| Compound | System | Functional | Remark | Result |
|---|---|---|---|---|
| amorphous HfO₂ surface with 6.7 nm⁻² OH, modified by OH→Cl replacement at 1.7 nm⁻² | recoil ejection of Hf from the surface, kick along the outward normal to the Hf atom, which has 6 Hf-O and 1 Hf-Cl bonds to the surface and lies 3.57 Å below the highest atom, 1.19 nm² cell at 0 K, one trajectory after a recoil of 12.68 eV, the departing fragment being the kicked atoms with any ligands that hung on them, less any that have broken away | r²SCAN molecular dynamics | may be off, as the trajectory didn't conserve energy well; a learned potential made the glass | force pulling the departing fragment back (at 14.8 fs) 7.87 eV/Å; force pulling the departing fragment back (at 31.3 fs) 7.70 eV/Å; force pulling the departing fragment back (at 53.8 fs) 5.09 eV/Å; force pulling the departing fragment back (at 89.8 fs) 2.22 eV/Å; force pulling the departing fragment back (at 151.3 fs) -0.02 eV/Å; force pulling the departing fragment back (at 238.3 fs) -1.87 eV/Å |
| Si–Co–Si-terminated CoSi₂(111) dosed from the pristine state to 8.2 adsorbed Br per nm² | removal of one surface atom as SiBr4(g), 1.10 nm² cell | r²SCAN+rVV10 | not checked against measurements; an upper bound | removal energy (at the easiest site found, with any ligands taken from the surface) 4.24 eV |